Simulation summary

According to HSE03, V substituting for Zr in ZrTaO4 (space group P-1) (1 in 6) has a largest single-site spin moment (m_max) of 2.323 Bohr magnetons.